DFT results

wurtzite AlN [P63mc], vacancy on N's site, charge +1, no free-carrier scattering, averaged over directions
functional: PBEsol (partly with r2SCAN force constants) + T-matrix and Boltzmann transport
remark: the same calculation in r2SCAN missed its lab check on dopants that give free carriers; the defect's scattering is probably a little low; a lower structure may have been missed; this charge state may not be the stable one
concentration of defects at which the phonon thermal conductivity at 300 K falls by 10%: 7.9e+18 per cm³
concentration of defects at which the phonon thermal conductivity at 300 K falls by 50%: 1.2e+20 per cm³

4H-carborundum, N_C center, 4H phase, defect on the C h site, charge state +1, without free-carrier scattering, orientationally averaged
functional: r2SCAN + T-matrix and Boltzmann transport
remark: this method missed its lab check on dopants that give free carriers; the defect's scattering is probably a little low
concentration of defects at which the phonon thermal conductivity at 300 K falls by 10%: 3.2e+20 per cm³

diamond (carbon), B_i center, uncharged, spin magnetic moment 1 μ_B
functional: PBEsol (partly with r2SCAN force constants) + T-matrix and Boltzmann transport
remark: the same calculation in r2SCAN missed its lab check; leaves out scattering by the defect's spin or reorientation; from a small supercell, whose images affect the defect strongly
concentration of defects at which the phonon thermal conductivity at 300 K falls by 10%: 1.8e+18 per cm³
concentration of defects at which the phonon thermal conductivity at 300 K falls by 50%: 2.4e+19 per cm³

BN [F-43m], Cu atom occupying a B lattice site, defects of charge -2, ignoring scattering from mobile carriers
functional: HSE06 (partly with r2SCAN force constants) + T-matrix and Boltzmann transport
remark: the same calculation in r2SCAN missed its lab check on dopants that give free carriers; the defect's scattering is probably a little low; from a small supercell, whose images affect the defect strongly
concentration of defects at which the phonon thermal conductivity at 300 K falls by 10%: 3.3e+18 per cm³
concentration of defects at which the phonon thermal conductivity at 300 K falls by 50%: 5.8e+19 per cm³

β-trisilicon tetranitride, Sb_Si center, q = +1, without phonon-carrier scattering, orientational average
functional: r2SCAN + T-matrix and Boltzmann transport
remark: this method missed its lab check on dopants that give free carriers; the defect's scattering is probably a little low; may not be converged in the phonon mesh; this method makes the pure crystal's conductivity far too high; a defect's relative effect may be much too large
concentration of defects at which the phonon thermal conductivity at 300 K falls by 10%: 2.4e+18 per cm³
concentration of defects at which the phonon thermal conductivity at 300 K falls by 50%: 4e+19 per cm³

corundum-type gallia, As_O center, q = -1, without phonon-carrier scattering, orientational average
functional: r2SCAN + T-matrix and Boltzmann transport
remark: this method missed its lab check on dopants that give free carriers; the defect's scattering is probably a little low
concentration of defects at which the phonon thermal conductivity at 300 K falls by 10%: 1.8e+19 per cm³
concentration of defects at which the phonon thermal conductivity at 300 K falls by 50%: 3.4e+20 per cm³

IGZO (ZnInGaO4) [R3m], Y_Zn center, ordered cell, q = +1, no phonon-electron scattering, isotropic average
functional: PBEsol (partly with r2SCAN force constants) + T-matrix and Boltzmann transport
remark: the same calculation in r2SCAN missed its lab check on dopants that give free carriers; the defect's scattering is probably a little low; the real, disordered material conducts heat much less well
concentration of defects at which the phonon thermal conductivity at 300 K falls by 10%: 4.9e+19 per cm³

rutile SnO2 [P42/mnm], Fe on Sn's site, charge +1, 3 unpaired electrons, no free-carrier scattering, averaged over directions
functional: PBEsol (partly with r2SCAN force constants) + T-matrix and Boltzmann transport
remark: the same calculation in r2SCAN missed its lab check on dopants that give free carriers; the defect's scattering is probably a little low; leaves out scattering by the defect's spin or reorientation; the change in the bonds probably reaches beyond the atoms calculated; sensitive to a small gap between the defect's levels
concentration of defects at which the phonon thermal conductivity at 300 K falls by 10%: 3.9e+19 per cm³
concentration of defects at which the phonon thermal conductivity at 300 K falls by 50%: 6.2e+20 per cm³